First-principles data

O8 Sb1 Ta1 Y2 (Cm, monoclinic) by PBE -> orientationally averaged effective hole mass (harmonic average) 2.278 mₑ
Hf1 O8 Ti2 Zr1 (C222, orthorhombic), +1.6% uniaxial strain along [001], other dimensions held by PBEsol (remark: doubtful) -> orientationally averaged effective hole mass (harmonic average) 2.541 mₑ